When the Rh-Co-Pt compound RhCoPt₂ in R-3m is calculated with BEEF-vdW, the D(E) averaged from about 0.2 eV below to about 0.2 eV above EF is 1.405 states/eV per atom, the Fermi-surface average of vF is 3.361 10⁵ m/s, the spin polarization around the Fermi energy is -13.76 % and the maximum atom-resolved spin moment is 1.892 Bohr magnetons.
When the (10-10) surface of TiMoN₂ (titanium molybdenum nitride) in P-3m1 (9.8 Å slab) is calculated with PBEsol, the D(E) averaged from about 0.2 eV below to about 0.2 eV above EF is 0.468 states/eV per atom.
We ran v2-sregTM on the (110) surface of VCrIrSi (vanadium chromium iridium silicide) in F-43m (6.2 Å slab) (remark: doubtful) and found that its D(E) averaged from about 0.2 eV below to about 0.2 eV above EF is 0.593 states/eV per atom, its spin polarization around the Fermi energy is -10.22 % and its maximum atom-resolved spin moment is 2.711 Bohr magnetons.
We ran TM on LaZrPd₂Sb₂ (lanthanum zirconium palladium antimonide) in P-3m1 and found that its D(E) averaged from about 0.2 eV below to about 0.2 eV above EF is 0.538 states/eV per atom.